Within PBE, GeSc4Te7 (P-3m1) is found to have an electron effective mass of 0.58 m_e.

Within PBEsol, Li2PbGeSe4 (I-4) is found to have an electron effective mass of 0.76 m_e.